Task: estimate the r2SCAN+rVV10 result for ZnO:Li (rock salt, 8.33 cation% Li, 4.17% of O sites vacant for charge compensation) (stress-free, one quasi-random Zn44Li4O46 cell).
Answer: effective coordination number of Zn 5.7, mean bond length of Zn 2.105 Å, effective coordination number of Li 5.7, mean bond length of Li 2.174 Å, effective coordination number of O 5.8 and mean bond length of O 2.110 Å